| Compound | Method | Remark | Result |
|---|---|---|---|
| a single Al adatom at a close-packed step of Cu(100) | transition-state theory on PBEsol with r2SCAN+rVV10's prefactor | the same calculation in r2SCAN+rVV10 missed its lab check on barriers; the prefactor is assumed, and may be tenfold off | step-down rate per path via exchange with a step-edge atom at 25 °C 890000 s⁻¹; step-down rate per path via exchange with a step-edge atom at 100 °C 2.1e+07 s⁻¹; step-down rate per path via exchange with a step-edge atom at 250 °C 8e+08 s⁻¹; step-down rate per path via exchange with a step-edge atom at 400 °C 6e+09 s⁻¹ |
| single Rh adatom at an A-type step on Rh(111) with 50% Ti in the edge row, at every other site | transition-state theory on PBEsol | the same calculation in r2SCAN+rVV10 missed its lab check on barriers; the added element's arrangement is assumed; the prefactor is assumed, and may be tenfold off; only a scale, as the barrier is under 3 kT | step-down rate per path via exchange with a step-edge atom at 25 °C 7.3e+11 s⁻¹; step-down rate per path via exchange with a step-edge atom at 100 °C 9.1e+11 s⁻¹; step-down rate per path via exchange with a step-edge atom at 250 °C 1.2e+12 s⁻¹; step-down rate per path via exchange with a step-edge atom at 400 °C 1.4e+12 s⁻¹ |
| one Ni adatom at the A step of Ru(0001), the step with a square microfacet | transition-state theory on PBEsol | the same calculation in r2SCAN+rVV10 missed its lab check on barriers; the prefactor is assumed, and may be tenfold off | step-down rate per path via exchange with a step-edge atom at 25 °C 0.0051 s⁻¹; step-down rate per path via exchange with a step-edge atom at 100 °C 4.9 s⁻¹; step-down rate per path via exchange with a step-edge atom at 250 °C 12000 s⁻¹; step-down rate per path via exchange with a step-edge atom at 400 °C 930000 s⁻¹ |
| a single Ir adatom at an A step (with a square microfacet), with Si in every second site of its edge, of Ir(111) | transition-state theory on RPBE with r2SCAN+rVV10's prefactor | the same calculation in r2SCAN+rVV10 missed its lab check on barriers; the added element's arrangement is assumed; the prefactor is assumed, and may be tenfold off; only a scale, as the barrier is under 3 kT | step-down rate per path via exchange with a step-edge atom at 100 °C 1.8e+11 s⁻¹; step-down rate per path via exchange with a step-edge atom at 250 °C 4.1e+11 s⁻¹; step-down rate per path via exchange with a step-edge atom at 400 °C 6.5e+11 s⁻¹ |
| single Cu adatom at a close-packed step on vicinal Mo(110) | transition-state theory on RPBE with r2SCAN+rVV10's prefactor | the same calculation in r2SCAN+rVV10 missed its lab check on barriers; the prefactor is assumed, and may be tenfold off | step-down rate per path via exchange with a step-edge atom at 25 °C 4.8e-06 s⁻¹; step-down rate per path via exchange with a step-edge atom at 100 °C 0.015 s⁻¹; step-down rate per path via exchange with a step-edge atom at 250 °C 140 s⁻¹; step-down rate per path via exchange with a step-edge atom at 400 °C 22000 s⁻¹ |
| lone Al adatom at an A-type step edge on the Al(111) surface | transition-state theory on r2SCAN+rVV10 | this method missed its lab check on barriers; the prefactor is assumed, and may be tenfold off; only a scale, as the barrier is under 3 kT | step-down rate per path via exchange with a step-edge atom at 25 °C 7.7e+11 s⁻¹; step-down rate per path via exchange with a step-edge atom at 100 °C 9.7e+11 s⁻¹; step-down rate per path via exchange with a step-edge atom at 250 °C 1.3e+12 s⁻¹; step-down rate per path via exchange with a step-edge atom at 400 °C 1.5e+12 s⁻¹ |